Calculations on Sr8PdPtAu2 (P2/m) with DFT-r2SCAN yield an elastic constant (C11) of 36.4 GPa, an elastic constant (C12) of 14.8 GPa, an elastic constant (C13) of 18.6 GPa, an elastic constant (C22) of 36.2 GPa, an elastic constant (C23) of 19.9 GPa and an elastic constant (C33) of 37.9 GPa.

Calculations on monoclinic Sc4SnTe4 (C2/m) with DFT-HSE06 yield a calculated band gap with spin-orbit coupling of 0.00 eV.

With DFT-HSE06, we obtain for tetragonal Sr2Pd4Bi3Sb (P-4m2) a calculated band gap with spin-orbit coupling of 0.00 eV.

Calculations on monoclinic Ba2Mn3(SeO3)6 (P2_1/c) with r2SCAN+U yield a field gradient Vzz (Ba) of 4.09 ×10²¹ V/m², a field gradient's asymmetry (Ba) of 0.80, a quadrupole coupling size (Ba) of 23.4 MHz and a highest NQR line (Ba) of 12.9 MHz.

With DFT-r2SCAN, we obtain for orthorhombic La5YAu6 (Immm) a permittivity at 633 nm (ε1) of -5.1 and a permittivity at 633 nm (ε2) of 17.

With r2SCAN+rVV10, we obtain for orthorhombic CsKHgS2 (Cmme) a volume of 33.5 Å³ per atom.

Calculations on monoclinic Ag2Mg2AsO6 (C2/m) with DFT-HSE06 yield a sizes of the largest moments within atomic spheres (Ag) of 0.23 μB.

With DFT-r2SCAN, we obtain for tetragonal TiCo4Ga3 (I4/mmm) an elastic constant (C11) of 330 GPa, an elastic constant (C12) of 73.7 GPa, an elastic constant (C13) of 123 GPa, an elastic constant (C33) of 299 GPa, an elastic constant (C44) of 122 GPa and an elastic constant (C66) of 65.7 GPa.

Calculations on tetragonal Mn2CoInN (P4/mmm) with DFT-r2SCAN yield an absorption of a small sphere in water (400 to 700 nm) of 15 μm²/μm³ and an absorption of a small sphere in water (700 to 1350 nm) of 5.1 μm²/μm³.

Calculations on monoclinic KTl2SeF (P2_1/m) with r2SCAN+rVV10 yield a calculated band gap of 1.32 eV.

With r2SCAN+rVV10, we obtain for C14H8ClCrHgNO3 (P21) a mean Bader charge (N) of -1.31 e, a mean Bader charge (H) of 0.09 e, a mean Bader charge (Cr) of 1.19 e, a mean Bader charge (Hg) of 0.72 e, a mean Bader charge (C) of 0.21 e and a mean Bader charge (O) of -1.24 e.

Calculations on orthorhombic CoNi3 (Cmmm) with DFT-r2SCAN yield an elastic constant (C11) of 412 GPa, an elastic constant (C12) of 175 GPa, an elastic constant (C13) of 79.8 GPa, an elastic constant (C22) of 308 GPa, an elastic constant (C23) of 164 GPa and an elastic constant (C33) of 414 GPa.

With r2SCAN+rVV10, we obtain for monoclinic C16H18FN (C2) an electron mass (along b) of 5.0 m_e.

Calculations on monoclinic AgSeS2O8 (C2/m) with r2SCAN+rVV10 yield an electron mass (at 3° from a) of 3.8 m_e, an electron mass (along b) of 11 m_e and an electron mass (at 3° from the normal to the ab plane) of 28 m_e.

Calculations on Ba3Ti3O8 (P-1) with r2SCAN+U yield a largest spin moment within a sphere of 0.64 μB.

Calculations on orthorhombic SrCaCuGa (Amm2) with DFT-r2SCAN yield a reflectance (450 nm) of 53 %, a reflectance (550 nm) of 51 %, a reflectance (633 nm) of 63 % and a reflectance (650 nm) of 63 %.

With r2SCAN+U, we obtain for monoclinic LaTi3O7 (P2_1/m) a mean Bader basin volume (La) of 18.6 Å³, a mean Bader basin volume (Ti) of 7.2 Å³ and a mean Bader basin volume (O) of 13.1 Å³.

With r2SCAN+rVV10, we obtain for cubic KNpS3 (Pm-3m) a mean Bader charge (K) of 0.87 e, a mean Bader charge (Np) of 2.01 e and a mean Bader charge (S) of -0.96 e.

Calculations on rhombohedral LaCo2Zn (R3m) with DFT-r2SCAN yield an electrons per atom (filled shells, La 5d) of 2.4, a band centre from the Fermi level (filled shells, La 5d) of -2.10 eV, an electrons per atom (filled shells, La 4f) of 0.2, a band centre from the Fermi level (filled shells, La 4f) of -1.60 eV, an electrons per atom (filled shells, Co 3d) of 7.8 and a band centre from the Fermi level (filled shells, Co 3d) of -2.45 eV.

With r2SCAN+U, we obtain for BaFeSn2F8 (P-1) a magnetisation of 0.24 T.

Calculations on orthorhombic Y3MoC3 (Cmcm) with DFT-r2SCAN yield a shear modulus of 67.4 GPa, a Young's modulus of 171 GPa, a Poisson ratio of 0.27, a density of 5.50 g/cm³, a hydrostatic bulk modulus of 121 GPa and a universal anisotropy index of 0.31.

Calculations on monoclinic double perovskite Sr2HoNbO6 with DFT-r2SCAN yield a bulk modulus of 151 GPa.

Calculations on La12AlGe5 (Immm) with DFT-r2SCAN yield an electrons per atom (filled shells, Ge 4s) of 1.3, a band centre from the Fermi level (filled shells, Ge 4s) of -8.10 eV, an electrons per atom (filled shells, Ge 4p) of 2.8 and a band centre from the Fermi level (filled shells, Ge 4p) of -2.07 eV.

With DFT-r2SCAN, we obtain for rhombohedral SrCa2Mg9 (R-3m) (remark: metallic, and in good metals electrons carry most of the heat) a bulk over shear modulus of 1.44, a longitudinal sound speed of 5.66 km/s, a transverse sound speed of 3.39 km/s, a mean sound speed of 3.75 km/s, a Debye temperature of 368 K and a minimum lattice thermal conductivity of 0.75 W/(m K).